According to harmonic transition-state theory on optB88-vdW//rev-vdW-DF2, the loss of one H atom from adsorbed SiH(CH3)3 to the Mo(110) surface, leaving Si(CH3)3* and H*, at a (CH3)3CN precoverage of 2.9 per nm² (1.75 nm² cell) (remark: the same calculation in rev-vdW-DF2 missed its lab check on clean surfaces' barriers; any barrier to entering the layer is left out; the saddle is mainly another motion than the bond's breaking; may be too fast, as any rise to the separated fragments isn't counted) has a log10 γ (reaction probability per gas-phase collision with the surface, no blocking by the layer, 300 °C) of -6.3.